Computed values

An ordered monolayer of the carboxylic acid C7H5F9O2 (R-COOH → RCOO* + ½ H2, R = 1H,1H,2H,2H-perfluorohexyl) on bare Cu(111) substrate (coverage 3.64 molecules nm⁻², 2 per surface cell) was studied in optB88-vdW on rev-vdW-DF2 geometries (remark: not checked against measurements), where its grafting energy per molecule from the vapour onto the ungrafted surface (favourable when negative) equals -1.36 eV.